Simulation summary

The band of the bend of OH bonded to Si (mixed with the Si-O stretch of OH bonded to Si; the lower in wavenumber of 2 such; one mode per cell) at the reacting site before the step O-SiMe3* + AlMe2(OiPr) → O-AlMe(OiPr)* + SiMe4 (earlier: SiMe3(NMe2) binds at O-H and loses NMe2 as HNMe2) on α-cristobalite SiO2(101) with 4.9 single silanols per nm² (1.6 nm² cell) was studied in DFT-PBEsol (remark: not checked against measurements), where its per-cell infrared absorption intensity for light polarized normal to the surface equals 9.0 km/mol.